| Compound | Symmetry | System | Theory | Remark | Result |
|---|---|---|---|---|---|
| amorphous In-Ga mixed oxide with a molar In-to-Ga ratio of 3:1 | - | Ga atom (bonded to 4 O; 2.99 Å from the defect) at an O vacancy (charge 0; the missing O was bonded to 3 In; nearest metals In at 1.6 Å, In at 2.2 Å, In at 2.6 Å, In at 2.8 Å and Ga at 3.0 Å) | r²SCAN | such values missed their lab check; a learned potential made the glass | quadrupole coupling C_Q of ⁷¹Ga 8.0 MHz; field-gradient asymmetry η 0.35 |
| a-InGaZnO (In:Ga:Zn = 1:4:1) | - | O atom (bonded to 1 In, 2 Ga and 1 Zn; 2.57 Å from the defect) at an O vacancy holding one H (charge -1; as H on metal; the missing O was bonded to 2 Ga; nearest metals Ga at 1.9 Å, Ga at 2.3 Å, Zn at 2.6 Å, Ga at 2.9 Å and Zn at 3.0 Å) | HSE06 on r2SCAN geometries | such values missed their lab check; a learned potential made the glass; metals trap two of the electrons, and in HSE06 such forms are almost never as stable as charge +1 | quadrupole coupling C_Q of ¹⁷O -3.03 MHz |
| α-quartz O₂Si | - | F–C defect pair (FO–CSi), net spin 0 μB at charge +1 and 1 μB at charge 0, in a metastable form at charge +1 | HSE | it has rearranged away from the named sites | mass-weighted displacement ΔQ between the charge states (+1/0) 2.23 amu^½ Å; largest displacement of an atom between the charge states (+1/0) 0.27 Å |
| Rh | Fm-3m | pair of substitutional manganese atoms on the Rh sublattice, 108-site supercell, 3.78 Å apart, on lattice sites 3.81 Å apart, sharing 4 host neighbours, parallel moments | r²SCAN | this functional magnetizes the host in some of these cells, perhaps spuriously | magnetic moment of Mn 3.71 μB |
| AlI₃_ad on the Al₃Sc(111) facet terminated by both Al and Sc and already bearing Cl adatoms at an areal density of 8.6 nm⁻² | - | 1.16 nm² cell | RPBE//rev-vdW-DF2 | the same calculation in rev-vdW-DF2 missed its lab check on clean surfaces; it binds differently on the clean surface | change in adsorption energy from the clean surface (positive if weaker) 1.92 eV |
| transition state for the gas-phase protolysis reaction HfI₄ + H₂O₂ → Hf(OOH)I₃ + HI | - | singlet path | ωB97X-D3(BJ) | - | Hf-I distance (breaking bond) 3.02 Å; Hf-I Mayer bond order (breaking bond) 0.47; H-O distance (breaking bond) 1.50 Å; H-O Mayer bond order (breaking bond) 0.19; Hf-O distance (forming bond) 2.13 Å; Hf-O Mayer bond order (forming bond) 0.97 |
| elementary step AlI₃* → AlI₂* + I* on IrAl(110) (Al/Ir termination, F precoverage 9.8 nm⁻²) | - | 1.02 nm² cell | r2SCAN+rVV10//rev-vdW-DF2 | the same calculation in rev-vdW-DF2 missed its lab check on clean surfaces' barriers; the surface itself rearranges; the layer rearranges into a higher form than its reference, and a lower one may exist; an adsorbate has partly split; it may split as it lands; a ligand has nearly left the adsorbed molecule; the layer has a lower arrangement that the search missed; the barrier may be too high, as the path starts above the reactants' lowest state; the saddle has no imaginary mode on a rigid slab; the search may have missed a lower arrangement of the layer; may include a further rebuilding of the surface | activation barrier from the adsorbed reactant 0.36 eV |
| rutile O₂Sn | P4₂/mnm | Mn substitutional on Sn (MnSn), charge 0, spin 3/2, about D2h symmetry, nucleus: Sn with 6 O at 2.05 to 2.09 Å, 3.67 Å from the atom with the most spin, mean of 4 alike | r2SCAN on HSE06 geometries | the isotropic part lacks core polarization | isotropic ¹¹⁹Sn hyperfine coupling a -12.6 MHz; axial ¹¹⁹Sn hyperfine coupling b (A∥ = a + 2b) -0.91 MHz |
| a-InGaZnO (In:Ga:Zn = 3:2:1) | - | O atom (bonded to 1 In, 1 Ga and 1 Zn; 2.96 Å from the defect) at an O vacancy (charge +2; the missing O was bonded to 3 In; nearest metals In at 2.0 Å, In at 2.3 Å, In at 2.4 Å, Ga at 3.1 Å and Ga at 3.4 Å) | r²SCAN | such values missed their lab check; a learned potential made the glass | quadrupole coupling C_Q of ¹⁷O 5.24 MHz; field-gradient asymmetry η 0.25 |
| the gas-phase protolysis MoH2Cp2 + CH3CH2OH → MoH(CH3CH2O)Cp2 + H2 | - | - | ωB97X-D3(BJ) | - | reaction entropy at 298 K and 1 bar -54.1 J/(mol K); zero-point contribution to the reaction enthalpy -19.1 kJ/mol |
| Ir(111) surface step CH₃CH(CH₃)OH(a) → CH₃C(CH₃)OH(a) + H(a) (1.9 MeCp/nm² preadsorbed) | - | 1.61 nm² cell | harmonic transition-state theory on RPBE//rev-vdW-DF2 | may be too fast, as any rise to the separated fragments isn't counted; the reactant is unbound in this method, so this means little | log10 of the forward rate constant in s⁻¹ (200 °C) 1.6; log10 of the forward rate constant in s⁻¹ (300 °C) 3.5; log10 of the forward rate constant in s⁻¹ (400 °C) 4.8 |
| Si | Fd-3m | (111) cleavage with As replacing Si atoms at the fracture plane, 3.9 As per nm² or 1 per 2 primitive cells of the plane, neutral cell, cut between atomic planes 2.36 Å apart | r²SCAN | - | largest atomic magnetic moment (at a rigid opening of 0.65 Å) 0.11 μB; largest atomic magnetic moment (at a rigid opening of 0.9 Å) 0.18 μB; largest atomic magnetic moment (at a rigid opening of 1.4 Å) 0.23 μB; largest atomic magnetic moment (at a rigid opening of 2.2 Å) 0.26 μB; largest atomic magnetic moment (rigidly separated, far apart) 0.26 μB |